DFT results

1. TiTaNbW in F-43m: DFT-r2SCAN W 5d orbital occupancy per atom 5.0, centre of gravity of the occupied W 5d states with respect to the Fermi energy -1.93 eV
2. tetragonal Pd4PtCu5 in P4/mmm: DFT-r2SCAN formation enthalpy -0.13 eV per atom